With DFT-r2SCAN, we obtain for the (100) face of tetragonal MgRu2Sn2 (P4/mbm, tetragonal) (3.7 Å film) a mean NN distance of 2.619 Å, a geometric slab thickness excluding atomic radii of 3.215 Å and a minimum atomic pair distance r_min of 2.396 Å.